Formula, Symmetry, System, Theory, Result
rhombohedral NaBiTe2, R-3m, -, DFT (r2SCAN), heat of formation -0.65 eV/atom
CdZn2Te3, Imm2, (312) surface, DFT (r2SCAN), surface energy σ 0.29 J/m^2
tetragonal Ag2CuAsSe4, I-42m, -, r2SCAN+rVV10, shear modulus μ 15 GPa; elastic modulus 42 GPa
triclinic AgZn3InS5, P1, neutral Zn monovacancy, DFT (r2SCAN), change in net magnetic moment per vacancy 0.00 Bohr magnetons
cubic Sm2V2O7, Fd-3m, -, r2SCAN+U, E_f(V_O) at the surface 2.25 eV
Rb2MgSnTe4, I-42m, "gap: HSE06, wavelength: 589, thickness: 500", "an independent-particle absorption spectrum (r2SCAN, shifted to HSE06's gap)", calculated optical absorption edge minus bandgap 0.66 eV; 589 nm refractive index 2.75; Δn(589 nm) 0.304
orthorhombic Y2Cu2O5, Pna21, (110) slab, r2SCAN+U, surface energy σ 1.18 J/m^2
chalcopyrite-type zinc tin phosphide, -, (110) slab, the study of adsorption in HSE06+D4 (starting from r2SCAN+rVV10's structures), "O* adsorption energy ΔE_ads (hybrid DFT, HSE06+D4) 0.70 eV; S* adsorption energy ΔE_ads (hybrid DFT, HSE06+D4) -0.18 eV; difference in adsorption energies ΔE_ads(O) − ΔE_ads(S) from D4-corrected HSE06 0.877 eV"
orthorhombic AgZn2BO4, Pmn21, -, "r2SCAN, harmonic", "lowest zone-center optical phonon frequency from r2SCAN (imaginary modes shown as negative) 67 1/cm; frequency of the top phonon branch at Γ at the r2SCAN level, ignoring LO-TO splitting 942 1/cm; softest cell-doubling zone-boundary phonon in r2SCAN (imaginary frequencies given as negative) 56 1/cm; softest unstable phonon frequency calculated with the r2SCAN functional (negative, or 0 if there is none) 0 1/cm; highest phonon frequency calculated with r2SCAN 989 1/cm; r²SCAN mean phonon frequency 404 1/cm"
hexagonal Bi2Ge3O9, P63/m, -, "HSE06 (on a learned potential's structures, which DFT didn't relax again where its forces were small, with any size correction from that potential's own relaxations, and in HSE06's lattice)", copper interstitial migration energy along the most favorable pathway (HSE06) 0.364 eV
rhombohedral Ca3Pd2, R-3, -, DFT (r2SCAN), mean atomic volume 25.9 A^3/atom
orthorhombic Ca2HfO4, Pbam, -, "r2SCAN+rVV10, with faces that a learned potential relaxed and DFT didn't", "E_f (5 nm NP, from slabs relaxed by MLIP, not DFT) -3.441 eV/atom"
breyite (CaSiO3), P-1, -, r2SCAN+rVV10, electron density-of-states effective mass 0.50 mₑ; hole density-of-states effective mass 7.67 mₑ; closest approach in energy of the next band to the lowest conduction band in the vicinity of the CBM 1.12 eV; effective electron mass m_n* in the direction of lowest mass 0.47 mₑ; effective electron mass m_n* in the direction of largest mass 0.55 mₑ; energy of the lowest opposite-spin conduction state above the conduction band minimum 0.00 eV
orthorhombic strontium zirconate, Pnma, -, G0W0 from r2SCAN (with r2SCAN's spin-orbit coupling added), "calculated minimum direct band gap (G0W0+SOC) 5.93 eV; calculated direct QP gap minus fundamental QP gap (G_0W_0, SOC included) 0.03 eV"
double perovskite LiLa2MoO6, -, -, r2SCAN+U, net magnetic moment μ 0.10 Bohr magnetons per atom
orthorhombic Hf2ZrGaN, Cmcm, (130) slab, DFT (r2SCAN), workfunction 3.89 eV
tetragonal Pd5Au2Sb, I4/mmm, -, DFT (r2SCAN), bulk modulus B_0 166 GPa
monoclinic Ba7TiTa8O16N8, Pm, -, hybrid DFT (HSE06), calculated band gap 0.55 eV
orthorhombic K2Zn3Se4, Ibam, -, r2SCAN+rVV10, net magnetic moment μ 0.00 Bohr magnetons per atom
tetragonal Ca2SeS, P-4m2, -, r2SCAN+rVV10, shear modulus μ 6 GPa; elastic modulus 17 GPa
orthorhombic Rh2Cd2B, Cmcm, (041) slab, DFT (r2SCAN), surface energy σ 1.10 J/m^2
Hf2Zr2O, P4/mmm, -, DFT (LDA), bulk modulus B_0 153 GPa
wurtzite gallium nitride, P63mc, Zn incorporated on the Ga sublattice, "r2SCAN, against HSE06's band edges", "trap depth of the deepest defect level, relative to the nearest band edge 0.57 eV; acceptor charge transition level referenced to the VBM 0.57 eV"
orthorhombic Ca2Rh3Sn5, Cmc21, (061) slab, DFT (r2SCAN), surface energy σ 0.93 J/m^2